Simulation summary

Formula  Space group  Functional  Mean atomic volume [Å3/atom]
V6KS8  P-3  r²SCAN  17.7
IrNi4Ta2  C2/m  r²SCAN  13.0